Calculated properties

SrN6 (#70), (010) surface plane, film thickness 14.4 Å / PET-OMat-S (machine-learned potential) / surface energy σ: 0.3 J m⁻²
MgSnPb3Se5 (#8) / SevenNet-l3i5 (machine-learned potential) / volume: 28 A^3/atom
SrPdSi (P213), (001) surface, 9.7 Å film / LDA (remark: doubtful: it includes the strain energy of another functional's geometry) / surface energy σ: 1.3 J m⁻²
Mg4Pt2GaSi (#187) / M11-L / average DOS within approximately ±0.4 eV of the Fermi level: 0.172 states/eV per atom
BaAg4As2 (#136), Se-on-As substitution, substitution level 1/8 / PBEsol / energy of substitution: -0.7 eV
ZrAgCu (#187), Sc-on-Zr substitution, substitution level 1/12 / MACE-MPA-0 (machine-learned potential) / energy of substitution: -0.1 eV
Y8C4Bi (#12), neutral C-site vacancy (site 2 of 2), calculated in a cell of 26 atoms / HSE06 / average DOS within approximately ±0.4 eV of the Fermi level: 0.637 states/eV per atom
Ba4Hf3S10 (#139), In-on-Hf substitution (site 2 of 2), substitution level 1/6 / mBEEF (remark: doubtful: the moment doesn't fit the electron count, so bands are partly filled on this k-mesh) / total spin moment per cell: 0.743 μ_B / max. atomic spin moment m_s: 0.056 μ_B
gallium sesquiselenide (Ga2Se3) (#109), Cl-on-Se substitution (3-fold site), substitution level 1/24 / HSE06 / computed max. energy gap near E_F: 2.612 eV / computed highest occupied to lowest unoccupied eigenvalue gap: 0.000 eV; vs expt.: undoped Ga2Se3 (phase not stated): band gap 2.0 eV
InGaAl2P4 (#121) / HSE06 / computed max. energy gap near E_F: 2.332 eV / computed highest occupied to lowest unoccupied eigenvalue gap: 2.332 eV
K2BC3N3 (#43) / B3LYP / computed max. energy gap near E_F: 4.319 eV / computed highest occupied to lowest unoccupied eigenvalue gap: 3.914 eV
NiPd3Pt4Bi8 (#164) / r²SCAN / calculated density: 13.06 g/cm^3 / mean nearest-neighbour distance: 2.798 Å / cell parameter a: 8.642 Å / c-axis lattice parameter: 5.565 Å / average distance between Ni and its 8 nearest neighbours: 2.801 Å / average distance between Pd and its 8 nearest neighbours: 2.851 Å
Ag3Cu7 (P4/mmm) / PET-MAD-S 1.6 (machine-learned potential) / lowest q = 0 optical phonon frequency ν_opt (minus sign if imaginary): 52.74 cm^-1
Y3Cu4Si2 (C2/m) / PBEsol / θ_D from elastic constants: 365.9 K
Y3Sb2S (#164) / PBEsol / bulk modulus K: 74 GPa
Ba2Sr2Zn (#139) / r²SCAN / formation energy: -0.1 eV atom⁻¹
La3BiO (#166), N-on-O substitution, substitution level 1/9 / r²SCAN / average DOS within approximately ±0.4 eV of the Fermi level: 1.012 states/eV per atom
La5Rh2Ge (#69) / HSE06 / average DOS within approximately ±0.4 eV of the Fermi level: 0.736 states/eV per atom
V13Pd3 (#38), neutral vanadium-site vacancy (site 3 of 7), calculated in a cell of 32 atoms / PBEsol / average DOS within approximately ±0.4 eV of the Fermi level: 1.108 states/eV per atom
CaBi2O4 (#43), (010) surface plane, film thickness 11.9 Å / HISS+SOC / VBM depth below vacuum: 4.9 eV
Mo3RuN4 (#187), Nb-on-Mo substitution (site 1 of 4), x_Nb = 16.7% / r²SCAN (remark: doubtful: a reported test of magnetic order or of stability may not show what is said of it) / mean dopant-site bond length (CN = 6): 2.219 Å
Ti2Pt2Pd (#127) / rMS-RPBEl (remark: doubtful: it includes the strain energy of another functional's geometry) / formation energy: -0.9 eV atom⁻¹
HfNi2Si2 (#129), (100) surface plane, film thickness 7.4 Å / vdW-DF2 / computed VBM–CBM gap: 0.0 eV
BiRhBr6 (C2) / r2SCAN+rVV10 (remark: doubtful: it includes the strain energy of another functional's geometry) / formation energy: -0.9 eV atom⁻¹
Pd3Sb2 (#72), (010) surface plane, film thickness 16.3 Å / HSE06 (remark: doubtful: it includes the strain energy of another functional's geometry) / surface energy σ: 0.6 J m⁻²
CaMgAu2 (#123) / PBEsol / average DOS within approximately ±0.4 eV of the Fermi level: 0.400 states/eV per atom
Mn5Fe2 (#15), (001) surface plane, film thickness 15.6 Å / PBEsol (remark: doubtful) / surface energy σ: 3.7 J m⁻²
kawazulite (Bi2Te2Se), Si-on-Bi substitution, substitution level 1/14 / optB88-vdW / computed highest occupied to lowest unoccupied eigenvalue gap: 0.000 eV
Hf2Cr3Mn (#166), neutral Cr-site vacancy, relative to the pure elements, supercell of 24 atoms / r2SCAN+rVV10 / formation enthalpy: 3.4 eV
InGa4AlAs5N (#143) / r²SCAN / alloy formation enthalpy from the P3 parent compounds InGa4AlN6 and InGa4AlAs6: 92.16 meV/atom
Hf5Ru4Zn (#123), (101) surface plane, film thickness 12.6 Å / r²SCAN (remark: doubtful) / average DOS within approximately ±0.2 eV of the Fermi level: 0.480 states/eV per atom
SnGe11 (#146) / LDA / average DOS within approximately ±0.4 eV of the Fermi level: 0.068 states/eV per atom